Simulation summary

Calculations on Sc_Zr in monoclinic zirconia (space group No. 14) (net spin 2 μB at charge +1 and 1 μB at charge 0, in a metastable form at charge 0) with HSE06 (remark: the same atoms are lower as another defect) yield a generalised configuration coordinate offset ΔQ between the +1 and 0 charge states of 2.70 amu^½ Å and a maximum atomic displacement between charge states +1 and 0 of 0.22 Å. With HSE06, we obtain for the Vac_Ga–Ca_Ga pair in wurtzite gallium nitride (net spin 1 μB at charge +1 and 0 μB at charge 0) (remark: the same atoms are lower as another defect) a generalised configuration coordinate offset ΔQ between the +1 and 0 charge states of 2.10 amu^½ Å and a maximum atomic displacement between charge states +1 and 0 of 0.16 Å. Calculations on the Vac_O–F_O pair in α-alumina (space group No. 167) (net spin 0 μB at charge -1 and 1 μB at charge -2) with r²SCAN (remark: the same atoms are lower as another defect) yield a generalised configuration coordinate offset ΔQ between the -1 and -2 charge states of 1.86 amu^½ Å and a maximum atomic displacement between charge states -1 and -2 of 0.21 Å. Calculations on interstitial Ga near the interface of amorphous Al2O3 on amorphous InGaZn4O7 (4.6 Å into the amorphous Al2O3 from interface 2, bonded to 4 O at charge +3, bonded to 1 O at charge +1) with HSE06 (remark: one site in one model; one charge is only metastable; includes a wider rearrangement of the stack; the defect moves or rebonds away from this site; not converged with the cell's size; its depth differs with its charge; this method missed its lab check; includes rebonding) yield a mass-weighted structural difference between the equilibrium geometries in charge states +3 and +1 of 42.5 amu^½ Å. With r²SCAN, we obtain for La_Zr in zircon (ZrSiO4) (net spin 1 μB at charge 0 and 0 μB at charge -1) (remark: depends on the cell's size; less sure for a partly filled level) a generalised configuration coordinate offset ΔQ between the 0 and -1 charge states of 0.41 amu^½ Å and a maximum atomic displacement between charge states 0 and -1 of 0.01 Å. With HISS, we obtain for C on As's site next to a vacancy of Ga in zinc-blende GaAs (space group F-43m) (net spin 0 μB at charge 0 and 1 μB at charge -1, in a metastable form at charge -1) (remark: the same atoms are lower as another defect; the pair isn't bound at some charges) a generalised configuration coordinate offset ΔQ between the 0 and -1 charge states of 5.02 amu^½ Å and a maximum atomic displacement between charge states 0 and -1 of 0.56 Å. Calculations on an O vacancy near the SiO2/Si0.5Ge0.5(001) interface, with Si0.5Ge0.5 strained to Si (0.4 Å into the amorphous SiO2 from interface 1, at a site bonded to 2 Si) with HSE06 (remark: one site in one model; one charge is only metastable; this method missed its lab check; includes rebonding) yield a mass-weighted structural difference between the equilibrium geometries in charge states +2 and 0 of 12.4 amu^½ Å. Calculations on Ti on Hf's site next to interstitial Li in monoclinic HfO2 (space group P21/c) (net spin 1 μB at charge 0 and 2 μB at charge -1) with DD-r2SCAN yield a generalised configuration coordinate offset ΔQ between the 0 and -1 charge states of 1.61 amu^½ Å and a maximum atomic displacement between charge states 0 and -1 of 0.18 Å. With HISS, we obtain for C_O in tetragonal rutile tin dioxide (net spin 0 μB at charge +4 and 1 μB at charge +3, in a metastable form at charge +4 and +3) (remark: it has rearranged away from the named sites; one charge is never the lowest (negative U); the same atoms are lower as another defect; an unsure charge correction) a generalised configuration coordinate offset ΔQ between the +4 and +3 charge states of 2.99 amu^½ Å and a maximum atomic displacement between charge states +4 and +3 of 0.21 Å. Calculations on Al on C's site next to a vacancy of C in C (space group Fd-3m) (net spin 1 μB at charge 0 and 2 μB at charge -1) with r²SCAN yield a generalised configuration coordinate offset ΔQ between the 0 and -1 charge states of 0.16 amu^½ Å and a maximum atomic displacement between charge states 0 and -1 of 0.01 Å. Calculations on F_i in α-quartz silica (net spin 0 μB at charge +1 and 1 μB at charge 0, in a metastable form at charge 0) with r²SCAN (remark: the same atoms are lower as another defect) yield a generalised configuration coordinate offset ΔQ between the +1 and 0 charge states of 3.15 amu^½ Å and a maximum atomic displacement between charge states +1 and 0 of 0.33 Å. Calculations on oxygen interstitial near the heterointerface of an amorphous HfO2 film on amorphous In2O3 (5.0 Å into the amorphous In2O3 from interface 2, bonded to 2 In + 1 O at charge +2, bonded to 3 In at charge -2) with HSE06 (remark: one site in one model; one charge is only metastable; the glass itself may hold the carrier; includes a wider rearrangement of the stack; the defect moves or rebonds away from this site; not converged with the cell's size; this method missed its lab check; includes rebonding) yield a mass-weighted structural difference between the equilibrium geometries in charge states 0 and -2 of 18.9 amu^½ Å.